tetragonal Cu₂NiSiTe₄ (I4̄2m, No. 121), (1 1 1) surface plane; r²SCAN; surface energy γ 0.36 J/m^2
monoclinic Y₂Bi₂O (C2/m, No. 12), (2 0 1) surface plane; r²SCAN+rVV10; surface energy γ 0.75 J/m^2
KPtIn3 (P4/nmm), (001) surface; r²SCAN+rVV10; surface energy γ 0.16 J/m^2
trigonal MgIn₄As₄Te (P3̄m1, No. 164), (0001) surface plane; r²SCAN+rVV10; surface energy γ 0.23 J/m^2
monoclinic C₁₆H₁₇O₂N (P2₁, No. 4), (1 0 0) surface plane; r²SCAN+D4; surface energy γ 0.12 J/m^2
tetragonal SnGe₂O₆ (P4₂/mnm, No. 136), (1 0 1) surface plane; r²SCAN+rVV10; surface energy γ 1.22 J/m^2
tetragonal Si₃₉C₄₁ (I4̄m2, No. 119), (0 0 1) surface plane; r²SCAN (remark: may be polar); surface energy γ 3.88 J/m^2
tetragonal ordered Mg₀.₂₅Hg₀.₇₅S (I4̄2m, No. 121), (0 0 1) surface plane; r²SCAN; surface energy γ 0.22 J/m^2
cubic TlInCl₂ (P2₁3, No. 198), (1 1 1) surface plane; r²SCAN+rVV10; surface energy γ 0.28 J/m^2
tetragonal Li₂HfZrCo₂Si₂ (P4̄m2, No. 115), (1 1 1) surface plane, treated as non-magnetic; r²SCAN; surface energy γ 2.00 J/m^2
tetragonal LiTaAl₂ (P4/mmm, No. 123), (0 0 1) surface plane; r²SCAN; surface energy γ 1.00 J/m^2
orthorhombic NbWB (Fmmm, No. 69), (1 0 1) surface plane; r²SCAN; surface energy γ 3.32 J/m^2
monoclinic Y₄ScN₅ (C2/m, No. 12), (3 1 2̄) surface plane; r²SCAN+rVV10; surface energy γ 1.32 J/m^2
CaAu3Cd2 (P63/mmc), (11-20) surface; r²SCAN; surface energy γ 0.79 J/m^2
CuBe11Se12 (Fdd2), (100) surface; r²SCAN; surface energy γ 0.06 J/m^2
Rb3GdSc2O6 (C2/m), (130) surface; r²SCAN; surface energy γ 0.64 J/m^2